amorphous phase of In-Ga-Zn-O with 1:4:1 cation stoichiometry, In atom (with a share of the trapped electrons; neighbours O at 2.14, 2.23, 2.35 and 2.62 Å; nearest metal Zn at 2.90 Å; 4.02 Å from the defect) at interstitial H (charge -1; as a hydroxyl; nearest metals Zn at 2.4 Å, Ga at 2.5 Å, In at 2.6 Å, Zn at 2.7 Å and Zn at 2.7 Å) by HSE06 ΔSCF on r2SCAN geometries (remark: not checked against measurements; a learned potential made the glass; it may ionize in a larger cell; metals trap two of the electrons, and in HSE06 such forms are almost never as stable as charge +1; without the cell's charged background, about 0.2 eV higher per unit of positive charge) -> In 3d binding energy relative to the average for indium in the defect-free film -0.93 eV
bare Ru(0001) surface, ordered monolayer of the phosphonic acid C12H27O3P (R-PO(OH)2 → RPO3H* + ½ H2, R = dodecyl) by optB88-vdW on rev-vdW-DF2 geometries (remark: this kind of calculation missed its lab check) -> surface coverage that minimizes the energy per molecule (out of 3.17, 3.97 and 4.54) 4.54 molecules/nm²